Simulation summary

Compound & Case & Theory & Remark & Result \\
\hline
gaseous NSi2H6 & name: disilylaminyl radical & PBE0-D3(BJ)//ωB97X-D3(BJ) & this method's mean absolute error is over its lab check's limit & adiabatic electron affinity 2.86 eV \\
gaseous BCl2(OSiH3) & name: dichloro(siloxy)borane & CCSD(T)//ωB97X-D3(BJ) & not checked against measurements; the ion is at best metastable & adiabatic electron affinity -0.01 eV; anion vertical detachment energy 1.66 eV \\
gaseous C2F3I & name: trifluoroiodoethylene & r2SCAN-D4//ωB97X-D3(BJ) & not checked against measurements & adiabatic electron affinity 1.15 eV; anion vertical detachment energy 2.64 eV \\
gaseous SiH(NiPr2) & name: (diisopropylamido)hydridosilicon & ωB97M-V//ωB97X-D3(BJ) & not checked against measurements; more diffuse functions might bind the anion more & adiabatic electron affinity 0.00 eV; anion vertical detachment energy 0.06 eV \\
gaseous TiCl2(NCO) & name: dichloro(isocyanato)titanium & ωB97M-V//ωB97X-D3(BJ) & not checked against measurements & adiabatic electron affinity 2.20 eV \\
gaseous Nb(SH)4 & name: tetrakis(sulfanyl)niobium & PBE0-D3(BJ)//ωB97X-D3(BJ) & not checked against measurements; a ground state's spin is unsure & adiabatic electron affinity 1.81 eV; anion vertical detachment energy 2.33 eV \\
gaseous C2HF5 & name: pentafluoroethane & PBE0-D3(BJ)//ωB97X-D3(BJ) & not checked against measurements; the ion is at best metastable & adiabatic electron affinity (the anion is much stretched) -0.79 eV; anion vertical detachment energy (the anion is much stretched) 2.60 eV \\
gaseous SOF2 & name: thionyl fluoride & CCSD(T)//ωB97X-D3(BJ) & - & adiabatic electron affinity 1.05 eV \\
gaseous AlCpH2 & name: (cyclopentadienyl)dihydridoaluminium & CCSD(T)//ωB97X-D3(BJ) & not checked against measurements; the ion is at best metastable & adiabatic electron affinity (the anion is rearranged) 0.19 eV; anion vertical detachment energy (the anion is rearranged) 1.23 eV \\
gaseous BF2Br & name: bromodifluoroborane & ωB97M-V//ωB97X-D3(BJ) & not checked against measurements; the ion is at best metastable & adiabatic electron affinity -0.04 eV; anion vertical detachment energy 1.66 eV \\
gaseous RuCpH(CO)2 & name: dicarbonyl(cyclopentadienyl)hydridoruthenium & PBE0-D3(BJ)//ωB97X-D3(BJ) & not checked against measurements; the ion is at best metastable; a dipole-bound anion wouldn't show in this basis & adiabatic electron affinity 0.11 eV \\
gaseous CHCO & - & ωB97M-V//ωB97X-D3(BJ) & not checked against measurements & adiabatic electron affinity 2.22 eV \\
gaseous CH3CH2S & - & ωB97M-V//ωB97X-D3(BJ) & not checked against measurements & adiabatic electron affinity 1.88 eV \\
gaseous RhFCl2 & name: dichlorofluororhodium & B2GP-PLYP-D3(BJ)//ωB97X-D3(BJ) & not checked against measurements; a ground state's spin is unsure; an electronic state is unsure & adiabatic electron affinity 3.82 eV; anion vertical detachment energy 4.66 eV \\
gaseous ReO(NH2) & name: amidooxorhenium & CCSD(T)//ωB97X-D3(BJ) & not checked against measurements; a ground state's spin is unsure & adiabatic electron affinity 1.51 eV; anion vertical detachment energy 1.68 eV \\
gaseous CoMe & name: methylcobalt & CCSD(T)//ωB97X-D3(BJ) & not checked against measurements; spin-contaminated; a ground state's spin is unsure & adiabatic electron affinity 0.66 eV \\